Calculated properties

[HSE06 on r2SCAN geometries] amorphous InGaZnO4 of low density (4.75 g/cm³), Zn atom (bonded to 4 O; 3.00 Å from the defect) at interstitial H (charge -1; as a hydroxyl; nearest metals Ga at 2.4 Å, Zn at 2.5 Å, In at 2.5 Å, Zn at 3.0 Å and In at 3.0 Å) (remark: such values missed their lab check; a learned potential made the glass; it may ionize in a larger cell; metals trap two of the electrons, and in HSE06 such forms are almost never as stable as charge +1): quadrupole coupling C_Q of ⁶⁷Zn = 24.0 MHz
[r2SCAN] In-Zn-O in the amorphous phase (In:Zn at. ratio 1:3), Zn atom (neighbours O at 1.91, 1.93, 1.95 and 1.97 Å; nearest metal Zn at 2.78 Å; 2.51 Å from the defect) at interstitial H (charge +1; as a hydroxyl; nearest metals Zn at 2.4 Å, Zn at 2.5 Å, Zn at 2.5 Å, Zn at 2.5 Å and In at 2.6 Å) (remark: such values missed their lab check; a learned potential made the glass): quadrupole coupling C_Q of ⁶⁷Zn = 12.5 MHz, field-gradient asymmetry η = 0.53
[r2SCAN] a-In–Ga–Zn–O with cation ratio In:Ga:Zn = 1:3:6, Zn atom (bonded to 5 O; 3.56 Å from the defect) at an O vacancy holding one H (charge +1; as H on metal; the missing O was bonded to 1 In, 1 Ga and 2 Zn; nearest metals Ga at 1.9 Å, Zn at 2.0 Å, Zn at 2.4 Å, In at 2.8 Å and Zn at 3.6 Å) (remark: such values missed their lab check; a learned potential made the glass): quadrupole coupling C_Q of ⁶⁷Zn = -13.8 MHz, field-gradient asymmetry η = 0.64